{"formula": "Zr2Ta2MoC5", "sg": "C2/m, #12", "case": "point defect Va_C[0] (next to 3 Mo and 3 Zr), simulation box of 30 atoms", "xc": "r2SCAN+SOC", "mean density of states in a window of roughly ±0.4 eV centred on EF [states/eV per atom]": 0.324}
{"formula": "ordered In0.25Ga0.75As0.5Sb0.5", "sg": "C2, #5", "case": "point defect Cd_Ga (site 2 of 2), substitution level 1/12", "xc": "MACE-MPA-0 (machine-learned potential)", "energy of substitution [eV]": 0.29}
{"formula": "ordered CdSe0.5Te0.5", "sg": "P3m1, #156", "xc": "r2SCAN meta-GGA", "lattice constant a [Å]": 4.486, "unit cell dimension c [Å]": 7.341}
{"formula": "ordered In0.5Al0.5Se", "sg": "P-1, #2", "case": "(010) facet, 20.2 Å thick layer", "xc": "DFT-LDA", "remark": "doubtful: it includes the strain energy of another functional's geometry", "γ_surf [J/m2]": 0.24}
{"formula": "MgLa2Co2", "sg": "Immm, #71", "xc": "r2SCAN+rVV10", "mean density of states in a window of roughly ±0.2 eV centred on EF [states/eV per atom]": 0.639}
{"formula": "ordered TiPtCuIn0.5Al0.5", "sg": "P-4m2, #115", "case": "point defect Hf_Ti (14-fold site), substitution level 1/8", "xc": "DFT (PBEsol)", "energy of substitution [eV]": -0.26}
{"formula": "VRu3", "sg": "Pm-3m", "case": "(111) surface, 8.7 Å film", "xc": "r2SCAN meta-GGA", "average nearest-neighbor distance [Å]": 2.499, "separation of the film's two opposite outermost atomic planes [Å]": 6.440, "closest atom–atom distance [Å]": 2.465}
{"formula": "Ba2Sc2O5", "sg": "Pbam, #55", "case": "point defect Pb_Ba, substitution level 1/8", "xc": "PET-OMat-S (machine-learned potential)", "energy of substitution [eV]": 3.47}
{"formula": "ordered Mg0.75Cd0.125Zn0.125O", "sg": "C2/m, #12", "xc": "HSE06 hybrid DFT", "lattice constant a [Å]": 19.94, "b [Å]": 3.021, "unit cell dimension c [Å]": 5.245}
{"formula": "Ag2Bi2O2SSe", "sg": "P4mm, #99", "case": "point defect P_S, substitution level 1/4", "xc": "r2SCAN+D3(BJ)", "largest single-site spin moment (m_max) [μ_B]": 0.287}
{"formula": "zircon-type scandium arsenate", "sg": "I4_1/amd, #141", "case": "(110) facet, 7.1 Å thick layer", "xc": "DFT-LDA", "γ_surf [J/m2]": 1.08}
{"formula": "Au4ZnGe", "sg": "Fddd, #70", "case": "point defect Va_Ge[0], 36-atom simulation cell, with respect to the elemental phases", "xc": "PET-OMat-S (machine-learned potential)", "remark": "doubtful: it relaxed to a cell whose proportions differ from the given one's by over 8%", "formation energy [eV]": 0.47}
{"formula": "Ba2CaAu", "sg": "R3m, #160", "case": "point defect Va_Ba[0] (12-fold site), simulation box of 28 atoms", "xc": "HSE06 hybrid DFT", "mean density of states in a window of roughly ±0.4 eV centred on EF [states/eV per atom]": 0.931}
{"formula": "HfMnIr2Co2Al2", "sg": "P-4m2, #115", "case": "point defect Co_Hf[0], simulation box of 32 atoms", "xc": "PBEsol+DMFT", "largest screened d-shell local moment in the paramagnetic phase [μ_B]": 3.621, "max. instantaneous d moment [μ_B]": 3.776}
{"formula": "Au4AgZn2Al", "sg": "R-3m, #166", "case": "point defect Zn_Ag[0], simulation box of 32 atoms", "xc": "r2SCAN meta-GGA", "mean radial shift ⟨Δr⟩ of the defect's first neighbours (negative if inward) [Å]": -0.027, "maximum atomic displacement in the host lattice [Å]": 0.104}
{"formula": "Ba2Zn6Sn3", "sg": "P31m, #157", "case": "point defect Va_Zn[0] (7-fold site), 33-atom simulation cell, with respect to the elemental phases", "xc": "DFT (PBEsol)", "formation energy [eV]": 0.89}